Simulation summary

Crystal	Space group	Theory	Result
IrPd2Al2	Cmmm, #65	r2SCAN meta-GGA	quadrupole coupling size (Al) 0.278 MHz; highest NQR line (Al) 0.080 MHz
MnPtCu2	P4/mmm	r2SCAN meta-GGA	quadrupole coupling size (Cu) 17.2 MHz; highest NQR line (Cu) 8.64 MHz
CsK3ZnSb2	P63/mmc	r2SCAN+rVV10	quadrupole coupling size (Zn) 44.7 MHz; highest NQR line (Zn) 13.4 MHz; field gradient Vzz (Sb) 10.7 ×10²¹ V/m²; field gradient's asymmetry (Sb) 0.00; quadrupole coupling size (Sb) 140 MHz; highest NQR line (Sb) 42.1 MHz
Ac3MnGa2O9	C2/m	r2SCAN+U	quadrupole coupling size (Ga) 11.4 MHz; highest NQR line (Ga) 5.68 MHz
LaMn2Ni3	P6/mmm, #191	r2SCAN meta-GGA	quadrupole coupling size (Mn) 36.2 MHz; highest NQR line (Mn) 10.9 MHz; field gradient Vzz (Ni) -1.42 ×10²¹ V/m²; field gradient's asymmetry (Ni) 0.33; quadrupole coupling size (Ni) 5.57 MHz; highest NQR line (Ni) 2.83 MHz
NaCuZrSe2S	Cmcm, #63	r2SCAN meta-GGA	quadrupole coupling size (Cu) 9.63 MHz; highest NQR line (Cu) 5.01 MHz; field gradient Vzz (Zr) 2.33 ×10²¹ V/m²; field gradient's asymmetry (Zr) 0.76; quadrupole coupling size (Zr) 9.94 MHz; highest NQR line (Zr) 2.74 MHz
LaTiPt2Zn	I-4m2	r2SCAN meta-GGA	quadrupole coupling size (Ti) 5.47 MHz; highest NQR line (Ti) 1.17 MHz; field gradient Vzz (Zn) 0.64 ×10²¹ V/m²; field gradient's asymmetry (Zn) 0.00; quadrupole coupling size (Zn) 1.88 MHz; highest NQR line (Zn) 0.563 MHz
calcium borohydride diammoniate (Ca(NH3)2(BH4)2)	Pbcn, #60	r2SCAN+rVV10	quadrupole coupling size (B) 0.129 MHz; highest NQR line (B) 0.072 MHz; field gradient Vzz (N) -7.04 ×10²¹ V/m²; field gradient's asymmetry (N) 0.05; quadrupole coupling size (N) 3.48 MHz; highest NQR line (N) 2.65 MHz